Computed values

r²SCAN run on amorphous In-Ga-Zn oxide (In:Ga:Zn = 1:1:4), O atom (bonded to 2 In and 2 Zn; to 3 In and 1 Zn without the defect; 3.48 Å from the defect) at an O vacancy (charge 0; the missing O was bonded to 1 In, 1 Ga and 1 Zn; nearest metals In at 1.1 Å, Zn at 1.8 Å, Ga at 2.9 Å, Zn at 3.1 Å and Zn at 3.3 Å) (remark: such values missed their lab check; a learned potential made the glass) finished: C_Q(¹⁷O) = 1.67 MHz, quadrupole asymmetry parameter η = 0.62
LDA run on polar orthorhombic (Pca21) HfO2 with Al on 12.5% of the cation sites and Nb on 12.5% of the cation sites, stress-free, one quasi-random Hf24Al4Nb4O64 cell, single domain, axis 1 the long one and 3 along the polarization as counted from fluorite (remark: not checked against measurements) finished: C44 = 77 GPa, C55 = 69 GPa, C66 = 112 GPa
r²SCAN run on TiSi2 [Fddd], C54 structure, axes b < a < c, in compression along [001], other stresses relaxed (remark: past the first instability in r2SCAN) finished: lowest phonon frequency at 16% compressive strain (small-supercell wavevectors, translational modes excluded, negative if imaginary) = -3.22 THz
r²SCAN ΔSCF on r²SCAN+rVV10 geometries run on fluorinated monoclinic HfO2(-111) surface (18.3 F/nm²), O atom (bonded to C, and to Hf of the surface) of intact adsorbed acetic acid, adsorbed at a surface density of 0.76 × 10¹⁴ per cm² (remark: its lab check passed, but had no case like this; the surface is metastable, as it has a lower form; a bond of the surface opens) finished: O 1s BE (vs. E_vac of the adsorbate-free surface, one-point calibration to experiment) = 539.36 eV, ΔBE(O 1s) vs. the substrate peak = 1.53 eV, O 1s initial-state shift vs. the substrate line = 0.28 eV, final-state contribution to the O 1s core-level shift relative to the substrate peak = 1.25 eV
B2GP-PLYP-D3(BJ)//ωB97X-D3(BJ) run on gas-phase electron-impact dissociative ionization e + Rh(OAc)3 → Rh(OAc)2⁺ + OAc + 2e (remark: not checked against measurements; a ground state's spin is unsure) finished: thermochemical threshold at 0 K = 11.55 eV
ωB97M-V//r²SCAN+rVV10 run on non-crystalline SiO2 with 4.1 surface OH groups per square nanometer, reaction O-H* + Ru(EtCp)(dmpd) → O-Ru(EtCp)* + Hdmpd (Ru(EtCp)(dmpd) = (2,4-dimethylpentadienyl)(ethylcyclopentadienyl)ruthenium) at a full inhibitor layer of acetic acid (bound by AcOH + OH* → C2H3O2* + H2O; 3.4 per nm²), 1.45 nm² periodic slab model (remark: not checked against measurements; crowded by its periodic images; from a constrained structure, not a true saddle; one patch of a glass that a learned potential made; the slab has a lower form) finished: activation barrier relative to the adsorbed state = 1.88 eV
r²SCAN run on La,Y-codoped m-ZrO2 (P21/c), 3.12% La and 3.12% Y per cation site, compensating V_O on 1.56% of O sites, stress-free, Zr30LaYO63 SQS supercell, one configuration finished: one third of the trace of the static dielectric tensor at fixed strain = 20.5, smallest principal value of εr^S (static) = 17.3, intermediate principal value of the clamped static dielectric tensor = 21.6, largest principal static relative permittivity ε^S = 22.7
HSE06 run on cristobalite-like GeSe2 [I-42d, No. 122], Cr(Ge) (remark: this method missed its lab check) finished: lowest stable net charge = -2 e
harmonic transition-state theory on r²SCAN+rVV10//rev-vdW-DF2 run on elementary step *Al(CH3)3Cl + *MoO2Cl → *Al(CH3)2Cl + *MoO2(CH3)Cl on the Mo(110) surface (remark: the same calculation in rev-vdW-DF2 missed its lab check on barriers; only an estimate, as no saddle converged; further bonds break past the saddle) finished: log10 of the reverse rate constant in s⁻¹ at 300 °C, per site at unit coverages = 3.0
PBEsol run on N replacing O in the TiN(001)/m-HfO2(010)/TiN(001) stack with 3.7 additional O per square nanometre, 2.1 Å from the outermost electrode layer at interface 1, site with 2 Hf + 1 Ti nearest neighbours, areal density 9.4×10¹³ cm⁻² (remark: one site in one model) finished: electron transfer to the electrode from the defect (QTAIM/Bader), number of electrons = -0.22, charge state of the N atom by Bader charge partitioning = -1.54 e
LDA run on polar Pca2₁ phase of Hf0.5Zr0.5O2 with 6.25 cat.% C, stress-free, Hf15Zr15C2O64 SQS supercell, one configuration (remark: not checked against measurements) finished: tr(ε∞)/3 = 5.16
harmonic transition-state theory on optB88-vdW//rev-vdW-DF2 run on the reaction SiOCH(CH2N(CH3)2)(CH3)* → dmap* + Si* on Ni/Si-terminated NiSi(111), dmap: 1-dimethylamino-2-propoxide (remark: the same calculation in rev-vdW-DF2 missed its lab check on barriers; a lower path, on which other bonds change too, may exist; a much lower path may exist) finished: log₁₀ of the forward rate constant kf (s⁻¹) at 200 °C = 1.6, log₁₀ of the forward rate constant kf (s⁻¹) at 300 °C = 3.6, log₁₀ of the forward rate constant kf (s⁻¹) at 400 °C = 5.0, log10 of the reverse rate constant in s⁻¹ at 300 °C, per site at unit coverages = 1.2
LAK on r²SCAN geometries run on amorphous InGaZnO_x (In/Ga/Zn molar ratio 2/2/1), Ga atom (bonded to 4 O; 3.23 Å from the defect) at interstitial H (charge +1; as a hydroxyl; nearest metals Ga at 2.3 Å, Zn at 2.6 Å, Ga at 2.9 Å, In at 3.1 Å and Ga at 3.2 Å) (remark: such values missed their lab check; a learned potential made the glass; includes a lasting rearrangement of the glass) finished: C_Q(⁷¹Ga) = 22.6 MHz
r²SCAN run on W [Im-3m, No. 229], under uniaxial tension along [111], all other stress components relaxed finished: bond length d of the most stretched W–W pair at a tensile strain of 27.5% = 3.497 angstrom, bond length d of the most stretched W–W pair at a tensile strain of 30% = 3.565 angstrom
optB88-vdW//rev-vdW-DF2 run on Rh(111) with adsorbed CH3C(C)O (remark: the same calculation in rev-vdW-DF2 missed its lab check) finished: formation energy relative to CH4(g), H2O(g) and H2(g) = 2.92 eV
PBE0-D3(BJ)/SMD//B3LYP-D4 with no outer waters and a literature proton hydration energy run on the aqueous equilibrium [Zr(OH)5(H2O)]⁻ ⇌ [Zr(OH)6]²⁻ + H⁺ (remark: the same calculation in ωB97M-V/SMD missed its lab check; the method's mean absolute error on like measurements is 4.1 log units) finished: dissociation constant (pKa, 25 °C) = 16.3
r²SCAN run on I2 stacking fault on (0001) in a random wurtzite Al0.917Y0.083N alloy, without solute segregation (remark: this method missed its lab check) finished: fault energy = 278 mJ/m²
r²SCAN run on amorphous InGaZnO_x (In/Ga/Zn molar ratio 2/1/2), In atom (bonded to 6 O; 3.57 Å from the defect) at interstitial H (charge -1; as H on metal; nearest metals Ga at 1.7 Å, Ga at 1.8 Å, In at 2.7 Å, Zn at 3.0 Å and Ga at 3.3 Å) (remark: such values missed their lab check, which had only other elements; a learned potential made the glass; usually not the lowest form at this charge) finished: ¹¹⁵In NQCC (C_Q) = 172 MHz, quadrupole asymmetry parameter η = 0.88
r²SCAN+rVV10 run on hydroxylated m-ZrO2(-111) with 4.5 × 10¹⁴ bridging OH/cm², bis(dimethylamino)dimethylsilane adsorbed, 1.33 nm² periodic slab model (remark: not checked against measurements; includes a rearrangement of the surface) finished: ΔE_ads for the molecularly adsorbed state (negative = stable) = -1.58 eV
B2GP-PLYP-D3(BJ)//ωB97X-D3(BJ) run on gaseous Al(iPr)3, name: triisopropylaluminium finished: vertical ionization energy = 8.39 eV, adiabatic IP = 7.66 eV
DD-PBE0 run on a-InGaZnO4 with interstitial H, sample-averaged, EF = CBM, ½H2 reference (remark: a learned potential made the glass; not checked against measurements) finished: formation energy E^f[X^q] of the lowest-energy site, q = +1 = -0.68 eV, lowest formation energy over sites at charge -1, considering only hydride configurations at -1 = 0.23 eV
RPBE-D3//r²SCAN+rVV10 run on SiI4 on Si0.5Ge0.5(100)-(2×1):H, one H on every dimer atom, adsorbed without dissociation, 0.82/nm² (remark: not checked against measurements; one random arrangement of the alloy) finished: adsorption energy (negative if bound) = -0.54 eV
RPBE//rev-vdW-DF2 run on reaction Ir(Me-amd)(CO)* → Ir(Me-amd)* + CO* on Ir(111), Me-amd: N,N'-dimethylacetamidinate (remark: this method puts whole depositions too far uphill) finished: ΔE of reaction with adsorbates at infinite separation = -0.70 eV
PBEsol ΔSCF on r²SCAN+rVV10 geometries run on (2×2)-O_hcp/Ru(0001) at θ_O = 0.25, Al atom (in CH3Al; bonded to C, and to O and 2 Ru of the surface) of reacted AlHMe2 (split into CH4Al (on O and Ru) and CH3 (on Ru)), adsorbed at a surface density of 0.99 × 10¹⁴ per cm² (remark: not checked against measurements; other products may be lower) finished: core-level Al 2p3/2 binding-energy shift (relative to Al bonded to H and 2 C in gaseous AlHMe2, after adding the adsorbate-free surface's work function) = -1.43 eV
r²SCAN run on alpha-Al2O3 [R-3c, No. 167], Cl(O)–C(Al), charge +2, C1 symmetry, atom: the defect's C, with 3 O as neighbours finished: highest single-atom vibrational wavenumber with all other atoms frozen = 1282 cm-1, second-highest vibrational wavenumber from the single-atom partial Hessian (all other atoms frozen) = 1254 cm-1, Einstein-oscillator wavenumber ν̃_E for one atom vibrating along its axis of smallest force constant in an otherwise rigid lattice = 717 cm-1
B2GP-PLYP-D3(BJ)//ωB97X-D3(BJ) run on the gas-phase ion-pair formation e⁻ + GeHEt3 → GeEt3⁺ + H⁻ + e⁻ (remark: not checked against measurements) finished: thermochemical threshold at 0 K = 9.07 eV
harmonic transition-state theory on RPBE//rev-vdW-DF2 run on reaction Ni(dmap)* + H* → Ni* + Hdmap* on Ni(111), Hdmap: 1-dimethylamino-2-propanol, dmap: 1-dimethylamino-2-propoxide finished: log₁₀(k1/s⁻¹), forward step, per site with θ = 1 for each adsorbed reactant, T = 200 °C = -9.7, log₁₀(k1/s⁻¹), forward step, per site with θ = 1 for each adsorbed reactant, T = 300 °C = -5.8, log₁₀(k1/s⁻¹), forward step, per site with θ = 1 for each adsorbed reactant, T = 400 °C = -3.0, log10 of the reverse rate constant in s⁻¹ at 300 °C, per site at unit coverages = 4.9
transition-state theory with Eckart tunneling on CCSD(T)//ωB97X-D3(BJ) run on ligand-exchange pathway from TiF4 + Al(CH3)3 to Ti(CH3)F3 + Al(CH3)2F in the gas phase (remark: not checked against measurements; overstated, as the saddle lies below the reactants; its basis overbinds saddles with such heavy atoms, so the barrier is probably too low) finished: log10 of the high-pressure-limit rate constant (cm³ molecule⁻¹ s⁻¹) at 100 °C = -9.5, log10 of the high-pressure-limit rate constant (cm³ molecule⁻¹ s⁻¹) at 200 °C = -9.5, log10 of the high-pressure-limit rate constant (cm³ molecule⁻¹ s⁻¹) at 300 °C = -9.7, log10 of the high-pressure-limit rate constant (cm³ molecule⁻¹ s⁻¹) at 400 °C = -10.1
HSE06 (relaxed in HSE06) run on fluorine substituting for oxygen in amorphous indium gallium zinc oxide (In:Ga:Zn = 1:3:6), oxygen site, original nearest neighbors: Ga 1.93 Å, Zn 1.96 Å, Zn 1.99 Å, Zn 2.05 Å (remark: a learned potential made the glass; not checked against measurements; one site in one model) finished: O vacancy filling energy relative to ½F2 (q = 0 empty, q = +1 filled, EF at the CBM, negative if exothermic) = -4.33 eV, O vacancy filling energy relative to ½F2 (q = +2 empty, q = +1 filled, EF at the CBM, negative if exothermic) = -4.18 eV
rev-vdW-DF2 run on bare Cu(111), ordered monolayer of the amine C8H19N (R-NH2 → RNH2*, R = octyl), 4.55 molecules per nm², 1 per cell (remark: this kind of calculation missed its lab check) finished: film thickness from the topmost atom of the uncoated substrate to the topmost atom of the monolayer, ignoring hydrogen = 10.6 angstrom
HSE06 (relaxed in HSE06) run on nitrogen substituting for oxygen in amorphous indium gallium zinc oxide (In:Ga:Zn = 2:3:1), original O-site coordination: 1 Ga + 2 In at 1.87, 2.12 and 2.14 Å, respectively (remark: a learned potential made the glass; not checked against measurements, and a related check on crystals missed; one site in one model) finished: O vacancy filling energy relative to ½N2 (q = 0 empty, q = -1 filled, EF at the CBM, negative if exothermic) = 0.77 eV, O vacancy filling energy relative to ½N2 (q = +2 empty, q = -1 filled, EF at the CBM, negative if exothermic) = 0.45 eV
PBEsol on HSE06 geometries run on MgO, C(O), charge 0, spin 1, about D3d symmetry, nucleus: C with 6 Mg at 2.18 Å, part of the defect and with the most spin finished: ¹³C Fermi contact term a = 21.5 MHz, b(¹³C) (where A∥ = a + 2b) = -31.2 MHz, spin density integrated over the atom's Voronoi cell = 1.363 electrons